Simulation summary

compound & symmetry & system & method & DOS within ~0.2 eV of E$_{F}$ [states/eV per atom] & mean Fermi speed [10⁵ m/s] & strain energy [meV/atom] & longitudinal stress in uniaxial tension (+) or compression (−) [GPa] \\
\hline
hcp Fe & P63/mmc & +3% uniaxial strain along [1-100], other dimensions held & TM & 1.253 & 3.453 & 15.77 & 16.27 \\